| formula | symmetry | system | functional | remark | result |
|---|---|---|---|---|---|
| monoclinic AlCo8Nb3 | C2/m | - | RPBE | - | density of states within about 0.4 eV of the Fermi level 0.753 states/eV per atom |
| bcc In | - | - | DFT-PBE | doubtful | density of states within about 0.4 eV of the Fermi level 0.538 states/eV per atom |
| Hf6NbVN8 | P2/m | - | DFT-PBE | - | density of states within about 0.4 eV of the Fermi level 0.353 states/eV per atom; spin polarisation near the Fermi level 8.42 %; largest spin moment on one atom 1.508 μB |
| monoclinic TiZrHfN3 | C2 | - | DFT-PBE | - | density of states within about 0.4 eV of the Fermi level 0.393 states/eV per atom |
| cubic IrAg3 | Pm-3m | - | DFT-PBEsol | - | density of states within about 0.4 eV of the Fermi level 0.791 states/eV per atom |
| trigonal NbTaS2Se2 | P3m1 | - | DFT (LDA) | doubtful | density of states within about 0.4 eV of the Fermi level 0.659 states/eV per atom |
| tetragonal Al2CuNi | P4/mmm | - | DFT-PBEsol | doubtful: the average over energy may be far from the value at the Fermi level itself, and can even change the other way | density of states within about 0.4 eV of the Fermi level 0.238 states/eV per atom |
| TaNbN2 | P-6m2 | F substituting for N (next to 6 Nb), 25% F | DFT-PBEsol | - | density of states within about 0.4 eV of the Fermi level 0.352 states/eV per atom |
| Ti3CN2 | I4/mmm | neutral Ti vacancy (next to 4 C and 2 N), 30-atom cell | DFT-PBEsol | - | density of states within about 0.4 eV of the Fermi level 0.313 states/eV per atom |
| trigonal SnSTe | P3m1 | - | rev-vdW-DF2 | - | density of states within about 0.4 eV of the Fermi level 0.427 states/eV per atom |
| monoclinic Pt3TeSSe4 | Cm | - | SCAN | doubtful | density of states within about 0.4 eV of the Fermi level 0.203 states/eV per atom |
| NbMoSe4 | P-3m1 | Ta substituting for Nb, 16.7% Ta | PBE+D3(BJ) | doubtful | density of states within about 0.4 eV of the Fermi level 0.380 states/eV per atom |